Crystal  Symmetry  Case  Theory  Remark  Surface energy [J/m²]  lab value
Lu2MoO6  C2/c  (110) surface  r²SCAN  -  0.9  -
BaZnBe<sub>2</sub>O<sub>4</sub>(0001) surface  P-62c  -  r²SCAN  -  0.8  -
Pd<sub>5</sub>ZnP(100) surface  P4/mmm  -  r²SCAN  -  1.5  -
Nb<sub>3</sub>AlC<sub>2</sub>(20-21) surface  P6<sub>3</sub>/mmc  -  r2SCAN+rVV10  -  2.6  -
6H-SiC(11-20) surface  P6<sub>3</sub>mc  -  r²SCAN  -  3.1  SiC (hexagonal, P63mc): mean surface energy 3 J/m²
AgHgAsO4  Fdd2  (101) surface  r²SCAN  -  0.5  -
AgCuAl<sub>2</sub>Te<sub>4</sub>(132) surface  I-4  -  r2SCAN+rVV10  -  0.6  -
Sr<sub>2</sub>Pd<sub>3</sub>Bi<sub>5</sub>(061) surface  Cmc2<sub>1</sub>  -  r2SCAN+rVV10  -  0.7  -
MgAuGa(11-21) surface  P-62m  -  r²SCAN  -  0.8  -
Co<sub>2</sub>ZnSi(102) surface  P4/mmm  -  r²SCAN  -  1.9  -
rock salt HgTe(211) surface  Fm-3m  -  r2SCAN+rVV10  perhaps lowered by a distortion  0.4  -
Ca2AlNbO6  P21/c  (001) surface  r²SCAN  -  1.4  -
Ru<sub>3</sub>Ge<sub>7</sub>(110) surface  Im-3m  -  GGA-PBEsol  -  1.4  -
TlGaTe<sub>2</sub>(100) surface  I4/mcm  -  r2SCAN+rVV10  -  0.3  -
MnFeSi<sub>2</sub>(100) surface  P2<sub>1</sub>  -  r²SCAN  -  1.9  -
La<sub>2</sub>Pd<sub>4</sub>Cu<sub>3</sub>(041) surface  Cmce  -  r²SCAN  -  1.2  -